Ba2HgZnO4 in P2, +4.5% biaxial strain in the (100) plane / DFT (PBE) (remark: doubtful) / energy relative to the unstrained cell: 22.06 meV/atom
LaBiFe2O6 in R32, -2.4% biaxial strain in the (0001) plane / SevenNet-0 (machine-learned potential) / energy relative to the unstrained cell: 12.42 meV/atom / mean in-plane stress, positive in tension: -6.812 GPa
Ba2SrTi3O9 in Cmmm, +1.5% equibiaxial strain in (001) / SevenNet-l3i5 (machine-learned potential) / energy relative to the unstrained cell: 5.327 meV/atom / mean in-plane stress, positive in tension: 4.317 GPa
Hf2Nb3CN4 in Cm, applied [001]–[010] shear of +3% / PET-MAD-S 1.6 (machine-learned potential) / energy relative to the unstrained cell: 5.968 meV/atom / shear stress: 5.543 GPa
Sr3Zr2TiO9 in Cmmm, applied [010]–[100] shear of +2.25% / MACE-MPA-0 (machine-learned potential) / energy relative to the unstrained cell: 1.755 meV/atom / shear stress: 1.922 GPa
GaB4P5 in Cm, -1.2% equibiaxial strain in (001) / DFT (PBEsol) / energy relative to the unstrained cell: 4.034 meV/atom / mean in-plane stress, positive in tension: -4.143 GPa
Mo3Mn3Pt2 in P-6m2, ε_[1-100] = +2.4%, uniaxial / PET-MAD-S 1.6 (machine-learned potential) / energy relative to the unstrained cell: 4.965 meV/atom / uniaxial stress, positive in tension: 4.910 GPa
Hf2GeSiTe2 in P-4m2, +2% equibiaxial strain in (001) / PET-MAD-S 1.6 (machine-learned potential) (remark: doubtful: it relaxed to a cell whose proportions differ from the given one's by over 8%) / energy relative to the unstrained cell: 9.647 meV/atom / mean in-plane stress, positive in tension: 3.279 GPa
GeSi3 in R3m, -2% equibiaxial strain in (0001) / PET-OMat-S (machine-learned potential) / energy relative to the unstrained cell: 10.58 meV/atom / mean in-plane stress, positive in tension: -4.131 GPa
Sn2GeSi7 in Cm, +2% equibiaxial strain in (010) / DFT (PBE) / energy relative to the unstrained cell: 9.100 meV/atom / mean in-plane stress, positive in tension: 3.080 GPa
SnSi7C8 in P3m1, ε_[0001] = -1%, uniaxial / PBE+D3 / energy relative to the unstrained cell: 1.754 meV/atom / uniaxial stress, positive in tension: -5.106 GPa
Ni2AgCu3 in Pm, -1.2% equibiaxial strain in (001) / PET-OMat-S (machine-learned potential) / energy relative to the unstrained cell: 3.366 meV/atom / mean in-plane stress, positive in tension: -3.750 GPa
Ni2Cu3Al2 in R3m, -3% equibiaxial strain in (0001) / DFT (PBEsol) (remark: doubtful) / energy relative to the unstrained cell: 23.70 meV/atom / mean in-plane stress, positive in tension: -10.39 GPa
HfW3Mo2N6 in P-3m1, -2% equibiaxial strain in (0001) / MACE-MPA-0 (machine-learned potential) / energy relative to the unstrained cell: 21.43 meV/atom / mean in-plane stress, positive in tension: -17.61 GPa
LAO in I4/mcm, ε_[001] = +2%, uniaxial / RPBE / energy relative to the unstrained cell: 2.667 meV/atom / uniaxial stress, positive in tension: 4.176 GPa
CdZnSSe in P3m1, -1.5% equibiaxial strain in (11-20) / Stillinger-Weber (force field) / energy relative to the unstrained cell: 4.707 meV/atom / mean in-plane stress, positive in tension: -2.130 GPa
silver lanthanum tungstate in C2/m, -2% equibiaxial strain in (001) / PET-OMAD-S (machine-learned potential) / energy relative to the unstrained cell: 3.023 meV/atom / mean in-plane stress, positive in tension: -1.524 GPa
PdTeSe in C2/m, ε_[010] = -0.75%, uniaxial / PET-OMat-S (machine-learned potential) / energy relative to the unstrained cell: 0.345 meV/atom / uniaxial stress, positive in tension: -0.619 GPa
In3PAsSb in Cm, -3.6% equibiaxial strain in (001) / DFT (PBE) / energy relative to the unstrained cell: 20.80 meV/atom / mean in-plane stress, positive in tension: -3.101 GPa
beta-InGaO3, +1.6% equibiaxial strain in (001) / PET-OMAD-S (machine-learned potential) / energy relative to the unstrained cell: 5.101 meV/atom / mean in-plane stress, positive in tension: 4.061 GPa
LaSbTe in P4/nmm, (110) plane strained biaxially by +1.6%, remaining dimensions unchanged / DFT (PBE) / energy relative to the unstrained cell: 6.576 meV/atom / mean in-plane stress, positive in tension: 1.988 GPa
WSTe, two-dimensional (2D) nanosheet, isotropic in-plane strain of -1% / Stillinger-Weber (force field) / energy relative to the unstrained cell: 2.397 meV/atom / mean in-plane stress, positive in tension: -1.214 N/m
Hf3VCN3 in Amm2, applied [010]–[001] shear of +4.5% / PET-OMat-S (machine-learned potential) / energy relative to the unstrained cell: 9.887 meV/atom / shear stress: 6.270 GPa
wurtzite InP in P63mc, -1% biaxial strain in the (0001) plane / Vashishta (force field) / energy relative to the unstrained cell: 1.911 meV/atom / mean in-plane stress, positive in tension: -1.204 GPa
rhombohedral BaTiO3 in R3m, +4.5% biaxial strain in the (0001) plane / PET-MAD-S 1.6+D3(BJ) (machine-learned potential) / energy relative to the unstrained cell: 44.15 meV/atom / mean in-plane stress, positive in tension: 11.01 GPa
kesterite-type copper magnesium tin sulfide, (001) plane strained biaxially by +3%, remaining dimensions unchanged / PET-MAD-S 1.6 (machine-learned potential) / energy relative to the unstrained cell: 15.21 meV/atom / mean in-plane stress, positive in tension: 3.707 GPa
Mn3Sn in P6_3/mmc, -0.8% equibiaxial strain in (0001) / PET-OMat-S (machine-learned potential) / energy relative to the unstrained cell: 1.129 meV/atom / mean in-plane stress, positive in tension: -1.430 GPa
WZ gallium(III) arsenide, -2.25% strain along the [11-20] axis, no transverse cell relaxation / PET-MAD-S 1.6 (machine-learned potential) / energy relative to the unstrained cell: 4.569 meV/atom / uniaxial stress, positive in tension: -2.924 GPa
Ti2Ru4RhAl3 in P4mm, -2.25% biaxial strain in the (110) plane / DFT (PBEsol) (remark: doubtful) / energy relative to the unstrained cell: 20.22 meV/atom
Pb6SnS7 in R-3, ε_[11-20] = -1%, uniaxial / PET-OMAD-S (machine-learned potential) / energy relative to the unstrained cell: 0.324 meV/atom / uniaxial stress, positive in tension: -0.415 GPa
PdInSn2 in P-3m1, -2.4% biaxial strain in the (10-10) plane / PET-OMat-S (machine-learned potential) / energy relative to the unstrained cell: 5.855 meV/atom / mean in-plane stress, positive in tension: -1.557 GPa
InGaAlSb3 in P3m1, applied [1-100]–[0001] shear of +4.5% / MACE-MPA-0+D3(BJ) (machine-learned potential) / energy relative to the unstrained cell: 3.688 meV/atom / shear stress: 0.860 GPa